| crystal | case | functional | remark | energy relative to the bulk rutile (P42/mnm) phase and free HF and H2O at 0 K [meV per cation] | energy of the crystal that it was cut from relative to the bulk rutile (P42/mnm) phase [meV per cation] |
|---|---|---|---|---|---|
| freestanding anatase-phase (I41/amd) TiO₂ nanosheet with (001) faces and 6 cation layers | 2×2 cell, with 3 × (O replaced by 2 F) on each face per 57 Å² cell | LDA on r2SCAN+rVV10 geometries | not checked against measurements; these methods wrongly put other TiO2 phases below rutile | -150.2 | -35.8 |